Within r2SCAN meta-GGA, Zn$_4$MgCdO$_6$ [No. 146] (remark: doubtful: it includes the strain energy of another functional's geometry) is found to have an energy of mixing ΔE$_{mix}$ (reference states: CdZn$_5$O$_6$ and CdMg$_5$O$_6$, both in space group R3) of -1.289 meV per atom.